| crystal | symmetry | method | ΔH$_{mix}$ from the Fm$\bar{3}$m end members Au and Pt [meV/atom] |
|---|---|---|---|
| PtAu | #123 | PW91 | 95.17 |